Computed values

According to r2SCAN shifted to the HSE06 gap, monoclinic NaLa2IrO6 (sodium lanthanum iridium oxide) (P21/c, #14) has a principal refractive index at 589 nm (20° from a) of 2.14, an index of refraction at 589 nm for light polarized 54° from the c-axis of 2.62 and a refractive index along the b axis at 589 nm of 2.88.

According to r2SCAN, monoclinic NaLi2(NH)(NH2) (Pm, #6) has a volume per atom of 8.9 Å³/atom.

At the r2SCAN level, α-CdSO4 (Pmn21) shows an electric field gradient (EFG) V_zz at cadmium nuclei of 9.29 ×10²¹ V/m², an asymmetry parameter η of the Cd EFG tensor of 0.23, an electric field gradient (EFG) V_zz at sulfur nuclei of -1.11 ×10²¹ V/m², an asymmetry parameter η of the S EFG tensor of 0.35, a size of the S NMR quadrupolar coupling C_Q of 1.86 MHz and a highest S NQR frequency of 0.947 MHz.

According to r2SCAN, orthorhombic Mn2CuSnGe (manganese copper tin germanide) (Pmma, #51) has a 3d-projected local density of states at the Fermi level per eV per manganese atom of 0.62, a 3d-projected local density of states at the Fermi level per eV per copper atom of 0.073, a 5s-projected local density of states at the Fermi level per eV per tin atom of 0.030, a 5p-projected local density of states at the Fermi level per eV per tin atom of 0.20, a 4s-projected local density of states at the Fermi level per eV per germanium atom of 0.022 and a 4p-projected local density of states at the Fermi level per eV per germanium atom of 0.28.

At the r2SCAN+U level, tetragonal CsCoF4 (cesium cobalt fluoride) (I4/mcm, #140) shows an enthalpy of formation of -2.54 eV atom⁻¹.

According to r2SCAN+rVV10, AcHI2 (R3m) has an average QTAIM charge of Ac of 1.99 e, an average QTAIM charge of H of -0.67 e and an average QTAIM charge of I of -0.66 e.

According to r2SCAN, hexagonal La3FeGa5 intermetallic (P-62m, #189) has a ρλ along the worst axis of 51.2 ×10⁻¹⁶ Ω m².

At the r2SCAN level, hexagonal TiVCAs (P63mc, #186) shows a wavelength at the reflectance minimum of 420 nm and a R_min at the reflectivity dip of 41 %.

According to r2SCAN, PtAu2 (R-3m) has a DOS at the Fermi level of 0.40 per eV per atom.

According to r2SCAN+rVV10, triclinic C2H6N8O5 (P-1, #2) has an electron DOS effective mass of 8.0 m₀, a conduction-band effective DOS at 300 K of 5.6e+20 cm⁻³, an energy separation to the next conduction band of 0.05 eV, an effective hole mass of 27 m₀, a valence band DOS mass of 19 m₀ and a 300 K effective density of valence-band states N_V of 2.1e+21 cm⁻³.

At the r2SCAN level, MgZn2-type ErOs2 shows an incompressibility of 233 GPa.

At the r2SCAN level, trigonal Sc2Ni3PtGa2 intermetallic (P3m1, #156) shows an ω_p of 4.49 eV, a Fermi-surface rms average of v_F of 4.07 ×10⁵ m/s, a product of electrical resistivity ρ and carrier mean free path λ of 11.0 ×10⁻¹⁶ Ω m², a lowest plasma frequency ω_p of 3.49 eV, a ħω_p (max) of 4.91 eV and a ρλ along the most favorable axis of 9.16 ×10⁻¹⁶ Ω m².

At the r2SCAN level, tetragonal Pd4Sn3 intermetallic (I4/mmm, #139) shows an average volume of palladium atoms by Bader partitioning of 17.9 Å³ and an average volume of tin atoms by Bader partitioning of 17.9 Å³.

At the r2SCAN level, orthorhombic TaNb6Au intermetallic (Amm2, #38) shows a G of 53.5 GPa, an E-modulus of 146 GPa, a Poisson ratio of 0.37, a ρ_calc of 10.9 g/cm^3, a bulk modulus B of 186 GPa and a universal elastic anisotropy (A_U) of 0.11.

According to r2SCAN, tetragonal ScRu4Ge3 (scandium ruthenium germanide) (I4/mmm, #139) has a perceptual lightness L* of 74, a CIE 1976 a* coordinate of 0.00, a b* value of -1 and a C* value in CIELAB color space of 1.

At the r2SCAN level, Sr3Pt4Ga4 (Immm) shows a ρλ along the worst axis of 19.5 ×10⁻¹⁶ Ω m².

According to r2SCAN, tetragonal BaAu2GaSn intermetallic (P4/nmm, #129) has an imaginary part of the interband dielectric function at 3 eV of 8.0 and an imaginary part of the interband dielectric function at 5 eV of 6.0.

At the r2SCAN level, tetragonal RhIr3Al4 intermetallic (I4/mmm, #139) shows a 4d-projected local density of states at the Fermi level per eV per rhodium atom of 0.57, a 5d-projected local density of states at the Fermi level per eV per iridium atom of 0.34 and a 3p-projected local density of states at the Fermi level per eV per aluminum atom of 0.095.

At the r2SCAN+rVV10 level, Mn3Sb4(N2H4)2(OH)2S8 (P-1) shows an incompressibility of 31 GPa.

According to r2SCAN, cubic LaAu4Sn12 intermetallic (Im-3, #204) has an imaginary part of the interband dielectric function at 3 eV of 15 and an imaginary part of the interband dielectric function at 5 eV of 4.9.

At the r2SCAN+rVV10 level, orthorhombic La5BiSe4 (lanthanum bismuth selenide) (Immm, #71) shows a N(E_F) including spin-orbit coupling of 0.56 per eV per atom.

At the r2SCAN level, tetragonal RhPdSb (rhodium palladium antimonide) (P4/nmm, #129) shows a DOS at the Fermi level of 0.16 per eV per atom.

At the r2SCAN+rVV10 level, rhombohedral K4ThPu3Se8 (potassium thorium plutonium selenide) (R-3m, #166) shows an unsigned on-site spin magnetic moment (Pu, w/ SOC) of 4.86 Bohr magnetons and a net spin moment μ_S from a spin-orbit calculation of 15.54 μB per formula unit.

According to r2SCAN, AgAl3 (Pmmn) has an average volume of silver atoms by Bader partitioning of 19.7 Å³ and an average volume of aluminum atoms by Bader partitioning of 15.0 Å³.

At the r2SCAN level, TiRuGe (P-62m) shows an enthalpy of formation of -0.68 eV atom⁻¹.

At the r2SCAN level, tetragonal CaRh2Sb2 (calcium rhodium antimonide) (P4/nmm, #129) shows an enthalpy of formation of -0.74 eV atom⁻¹.

At the r2SCAN level, orthorhombic TiTa2C3 (titanium tantalum carbide) (Immm, #71) (remark: metallic, and in good metals electrons carry most of the heat) shows an electronic heat conductivity λ_e at 300 K by the Wiedemann–Franz–Lorenz law of 44 W m⁻¹ K⁻¹, a bulk-to-shear modulus ratio of 1.37, a P-wave velocity V_P of 7.38 km s⁻¹, a S-wave velocity V_S of 4.49 km s⁻¹, a mean sound speed of 4.96 km s⁻¹, a characteristic Debye temperature Θ of 668 K and a minimum lattice thermal conductivity κ_min of 1.9 W m⁻¹ K⁻¹.

At the r2SCAN level, monoclinic Gd6C3Cl5 (C2/m, #12) shows an incompressibility of 52 GPa.

According to r2SCAN, cubic Fe2HfSn intermetallic (Fm-3m, #225) has an imaginary part of the interband dielectric function at 3 eV of 16 and an imaginary part of the interband dielectric function at 5 eV of 11.

According to r2SCAN, tetragonal Sc5CuIn4 intermetallic (P4/mmm, #123) has a saturation magnetization of 0.027 T and a spin polarisation at the Fermi level of 4 %.

According to r2SCAN+U+rVV10, monoclinic Tl4CoBr6 (thallium cobalt bromide) (Cc, #9) has a volume per atom of 33.7 Å³/atom.

According to r2SCAN, IrPt2Au (R-3m) has an unscreened free-carrier plasma energy ħω_p of 6.07 eV, a lowest principal unscreened plasma frequency of 4.99 eV, a plasmonic quality factor −ε_1/ε_2 at 633 nm of 0.79, a solar absorptivity of the opaque material of 23 %, a T_vis of a 10 nm film of 17 % and a width of the energy range where the principal components of Re ε differ in sign of 0.00 eV.